{"compound": "LaPdGa3Ge", "space_group": "I4mm", "method": "DFT-r2SCAN", "formation energy [eV per atom]": -0.63}
{"compound": "Gd2Ba2Si4O13", "space_group": "C2/c, No. 15", "method": "DFT-r2SCAN", "formation energy [eV per atom]": -3.37}
{"compound": "C7H8BrCuNO", "space_group": "P-1, No. 2", "method": "r²SCAN+rVV10", "formation energy [eV per atom]": -0.17}
{"compound": "PuRbH2Cl8", "space_group": "P-1, No. 2", "method": "r²SCAN+rVV10", "formation energy [eV per atom]": -1.49}
{"compound": "Nb3K2Br9", "space_group": "C2/m, No. 12", "method": "r²SCAN+rVV10", "formation energy [eV per atom]": -1.34}
{"compound": "Y2CuO4", "space_group": "I4/mmm", "method": "r²SCAN+U", "formation energy [eV per atom]": -3.02}
{"compound": "RhTiGe", "space_group": "P-62m, No. 189", "method": "DFT-r2SCAN", "formation energy [eV per atom]": -0.81}
{"compound": "Ga2TlRbCl8", "space_group": "R-3, No. 148", "method": "r²SCAN+rVV10", "formation energy [eV per atom]": -1.60}
{"compound": "SnTi2HfC", "space_group": "P4/mmm, No. 123", "method": "DFT-r2SCAN", "formation energy [eV per atom]": -0.62}
{"compound": "Al4Nb5", "space_group": "P6_3/mcm, No. 193", "method": "DFT-r2SCAN", "formation energy [eV per atom]": -0.32}
{"compound": "AlYSi", "space_group": "P-6m2, No. 187", "method": "DFT-r2SCAN", "formation energy [eV per atom]": -0.66}
{"compound": "AmZnCl4", "space_group": "I4_1/a, No. 88", "method": "r²SCAN+rVV10", "formation energy [eV per atom]": -2.01}